Simulation summary

PET-OMat-S (machine-learned potential) predicts that Cd substituting for Al in Zr6AlC4 (P21/m) (1 in 4) has a substitution energy E_sub of 0.93 eV.